Simulation summary

Q: What does DFT-PBEsol give for the band of the bend of CH bonded to three Si (mixed with the antisymmetric Si-C stretch of CH bonded to three Si; 11 modes per cell) on 4H-SiC(000-1) with 1 ML of H atop the surface C atoms (cell area 1.0 nm²)?
A: The harmonic wavenumber (intensity-weighted mean) is 845 cm-1.